Calculations on CuNpF6 (P-1) with r2SCAN yield an effective density of states in the valence band at 300 K of 2.5e+20 per cm³, a separation of the two highest valence bands in the VBM spin channel of 0.08 eV and an energy offset to the valence-band maximum of the other spin channel of 1.26 eV.

With r2SCAN+U+rVV10, we obtain for NiIrCl$_6$ (P-31c, no. 163) an Ir–Cl nearest-neighbor distance of 2.32 Å and a Ni–Cl nearest-neighbor distance of 2.39 Å.

With r2SCAN, we obtain for La$_3$Ni$_2$Pt$_2$Ge$_4$ (Immm, no. 71) a PDOS(E$_F$) of lanthanum 5d orbitals per eV per atom of La of 0.87, a PDOS(E$_F$) of lanthanum 4f orbitals per eV per atom of La of 0.10, a PDOS(E$_F$) of nickel 3d orbitals per eV per atom of Ni of 0.80, a PDOS(E$_F$) of platinum 5d orbitals per eV per atom of Pt of 0.32, a PDOS(E$_F$) of germanium 4s orbitals per eV per atom of Ge of 0.029 and a PDOS(E$_F$) of germanium 4p orbitals per eV per atom of Ge of 0.58.

With r2SCAN+rVV10, we obtain for tartaric acid (P-1, no. 2) an E$_f$ of -0.86 eV/atom.